Computed values

| Formula | Space group | System | Theory | Remark | Result |
|---|---|---|---|---|---|
| tetragonal Mo1 Ni1 | P4/mmm, No. 123 | - | r²SCAN+rVV10 | - | D(E) averaged from about 0.2 eV below to about 0.2 eV above EF 1.069 states/eV per atom; Fermi-surface average of vF 3.950 10⁵ m/s; orientationally averaged unscreened plasma frequency 6.901 eV; ωp (basal plane) 7.404 eV; intraband plasma energy for polarisation parallel to the c axis 5.765 eV; directionally averaged resistivity–mean free path product 5.646 10⁻¹⁶ Ω m² |
| Ga3In2Bi5 | I-4m2 | +2.4% biaxial strain in the (100) plane | HSE06 | - | D(E) averaged from about 0.2 eV below to about 0.2 eV above EF 0.059 states/eV per atom; strain energy 9.184 meV per atom; ⟨σ∥⟩ (tension positive) 1.726 GPa |
| monoclinic Mg1 S4 V2 | C2/m, No. 12 | - | r²SCAN | doubtful: a missing or small moment may come from starting with too little spin, or none | D(E) averaged from about 0.2 eV below to about 0.2 eV above EF 0.518 states/eV per atom |
| rhombohedral Al1 Cu1 Y1 Zn1 | R3m, No. 160 | - | r²SCAN | - | D(E) averaged from about 0.2 eV below to about 0.2 eV above EF 0.499 states/eV per atom; Fermi-surface average of vF 5.318 10⁵ m/s; orientationally averaged unscreened plasma frequency 5.021 eV; ωp (basal plane) 5.415 eV; intraband plasma energy for polarisation parallel to the c axis 4.119 eV; directionally averaged resistivity–mean free path product 13.24 10⁻¹⁶ Ω m² |
| Cu3AlS4 | I-42m | +2.25% uniaxial strain along [001] | HSE06 | - | D(E) averaged from about 0.2 eV below to about 0.2 eV above EF 0.559 states/eV per atom; strain energy 0.866 meV per atom; stress along the uniaxial loading direction (positive for tension) 0.918 GPa |
| Y3IrPd2Al3 | P-62m | - | HSE06 | - | D(E) averaged from about 0.2 eV below to about 0.2 eV above EF 0.504 states/eV per atom |
| hexagonal Co1 Ge1 Ti1 | P-62m, No. 189 | uniaxial [11-20] strain of -2.4% | r²SCAN+rVV10 | - | D(E) averaged from about 0.2 eV below to about 0.2 eV above EF 0.601 states/eV per atom; spin polarization around the Fermi energy 17.82 %; maximum atom-resolved spin moment 0.630 Bohr magnetons; strain energy 5.140 meV per atom; stress along the uniaxial loading direction (positive for tension) -5.105 GPa |
| rhombohedral Au1 Ca1 Pd1 Zn1 | R3m, No. 160 | - | HSE06 | - | D(E) averaged from about 0.2 eV below to about 0.2 eV above EF 0.309 states/eV per atom; Fermi-surface average of vF 9.637 10⁵ m/s |
| tetragonal V1 W2 | I4/mmm, No. 139 | - | LDA | - | D(E) averaged from about 0.2 eV below to about 0.2 eV above EF 0.446 states/eV per atom; Fermi-surface average of vF 7.002 10⁵ m/s |
| orthorhombic Ag1 Cu1 | Pmma, No. 51 | - | LDA (VWN) | - | D(E) averaged from about 0.2 eV below to about 0.2 eV above EF 0.319 states/eV per atom; Fermi-surface average of vF 10.02 10⁵ m/s |
| hexagonal Ga1 N1 Ti2 | P63/mmc, No. 194 | - | SCAN+rVV10 | - | D(E) averaged from about 0.2 eV below to about 0.2 eV above EF 0.405 states/eV per atom |
| MgRh2B2 | I4/mmm | - | TM | - | D(E) averaged from about 0.2 eV below to about 0.2 eV above EF 0.141 states/eV per atom |
| tetragonal tin selenide (SnSe) | I4/mmm, No. 139 | at 2 gigapascals | rVV10 | - | D(E) averaged from about 0.2 eV below to about 0.2 eV above EF 0.143 states/eV per atom |
| CoPdPt2N | P4/mmm | on the lattice of CoPdNi2N | HSE06 | - | D(E) averaged from about 0.2 eV below to about 0.2 eV above EF 0.370 states/eV per atom; spin polarization around the Fermi energy -44.37 %; maximum atom-resolved spin moment 2.255 Bohr magnetons |
| LaZnAl2Si | I4mm | - | r²SCAN+SOC | - | D(E) averaged from about 0.2 eV below to about 0.2 eV above EF 0.470 states/eV per atom |
| LaPt4Al3 | R-3m | +1.5% biaxial strain in the (11-20) plane | PBEsol | - | D(E) averaged from about 0.2 eV below to about 0.2 eV above EF 0.283 states/eV per atom; strain energy 4.962 meV per atom; ⟨σ∥⟩ (tension positive) 2.997 GPa |